SnO₂, freestanding sheet, uniaxial strain ε_yy = +1%, y in-plane and ⊥ shortest lattice vector | DFT-HSE06 | valence band maximum below the vacuum level 9.59 eV
Hf₂SnS₃Se₃, freestanding sheet | DFT-PBEsol (remark: doubtful) | valence band maximum below the vacuum level 6.26 eV
BiSbI₆, freestanding sheet | DFT-PBEsol | valence band maximum below the vacuum level 6.22 eV
WTe2, sheet | DFT-HSE06 | valence band maximum below the vacuum level 5.03 eV
GeBi₂Se₂Te₂, freestanding sheet | r2SCAN+rVV10 (remark: doubtful) | valence band maximum below the vacuum level 6.06 eV
VReSe₂S₂, freestanding sheet, uniaxial strain ε_yy = -1%, y in-plane and ⊥ shortest lattice vector | DFT-r2SCAN (remark: doubtful) | valence band maximum below the vacuum level 5.53 eV
BiSbTe₃, freestanding sheet, under an in-plane biaxial strain of +1.5% | DFT-PBE | valence band maximum below the vacuum level 5.26 eV
Y₂S₃, freestanding sheet, constrained to the Y₂Se₃ lattice | HSE06@PBE | valence band maximum below the vacuum level 7.56 eV
AlSe, sheet | LAK | valence band maximum below the vacuum level 5.33 eV
InSb₃Se₄Te₂, freestanding sheet | DFT-PBE (remark: doubtful) | valence band maximum below the vacuum level 5.33 eV
GeSe, sheet, on the lattice of GeTe | DFT (LDA) | valence band maximum below the vacuum level 5.51 eV
ZrSnS₄, freestanding sheet, uniaxial strain ε_yy = +2.4%, y in-plane and ⊥ shortest lattice vector | DFT-PBEsol | valence band maximum below the vacuum level 6.49 eV
Hf₂PtS₅Se, freestanding sheet | BLYP (remark: doubtful) | valence band maximum below the vacuum level 5.74 eV
ordered InTe₀.₂₅Se₀.₆₂₅S₀.₁₂₅, freestanding sheet, uniaxial strain ε_yy = +3%, y in-plane and ⊥ shortest lattice vector | PBE+D3(BJ) | valence band maximum below the vacuum level 5.71 eV
GeSb2S4, sheet | DFT (LDA) (remark: doubtful) | valence band maximum below the vacuum level 6.03 eV
Re₃Te₂Se₂Br, freestanding sheet, under an in-plane biaxial strain of +1.5% | DFT-PBE | valence band maximum below the vacuum level 6.00 eV
MoSeTe, freestanding sheet, under an in-plane biaxial strain of +3% | DFT-PBE (remark: doubtful) | valence band maximum below the vacuum level 5.46 eV
MoS2, sheet, on the lattice of MoSe2 | DFT (LDA) | valence band maximum below the vacuum level 5.95 eV
Bi, freestanding sheet | DFT (LDA) | valence band maximum below the vacuum level 4.44 eV
PbBr₂, freestanding sheet | HSE06@PBE | valence band maximum below the vacuum level 7.49 eV
CoNi₂Cl₆, freestanding sheet | vdW-DF2 | valence band maximum below the vacuum level 6.87 eV
GaSe, freestanding sheet | PBE+SOC | valence band maximum below the vacuum level 5.80 eV
SnS, freestanding sheet, under an in-plane biaxial strain of +1.5% | HSE06@PBE | valence band maximum below the vacuum level 4.78 eV
SnPtS₄, freestanding sheet, under an in-plane biaxial strain of +3.6% | HSE06@PBE | valence band maximum below the vacuum level 6.88 eV
Sb₂Te₃, freestanding sheet, -1.6% uniaxial strain along the shortest lattice vector | DFT (LDA) | valence band maximum below the vacuum level 5.06 eV
Bi₂AlSbTe₆, freestanding sheet | DFT-PBEsol (remark: doubtful) | valence band maximum below the vacuum level 4.89 eV
GaS, freestanding sheet, -1.6% uniaxial strain along the shortest lattice vector | PW91 | valence band maximum below the vacuum level 6.31 eV
AgP₂BiSe₆, freestanding sheet, under an in-plane biaxial strain of -1.5% | revPBE+D3(BJ) (remark: doubtful) | valence band maximum below the vacuum level 5.61 eV
V₂O₅, freestanding sheet, +3% uniaxial strain along the shortest lattice vector | DFT (LDA) | valence band maximum below the vacuum level 9.03 eV
Tl2O, sheet | HSE06@PBE | valence band maximum below the vacuum level 5.33 eV
ordered GeS₀.₅Se₀.₅, freestanding sheet, under an in-plane biaxial strain of -2.4% | revTPSS | valence band maximum below the vacuum level 4.40 eV
ordered WS₁.₅Se₀.₅, freestanding sheet | WC (remark: doubtful) | valence band maximum below the vacuum level 5.69 eV